GGA-PBE run on AlB2-type HfB2 (P6/mmm) finished: lowest zone-centre optic mode frequency (negative when imaginary) = 434.0 1/cm